DFT results

Calculations on the Cl-N complex (off-center substitutional Cl at the Ru site, interstitial N) in Ru (No. 194) (96-site cell, pair separation 2.50 Å, no common host neighbours, Cl with 3 and N with 5 Ru neighbours) with r²SCAN yield a closest N-Ru contact of 1.96 angstrom.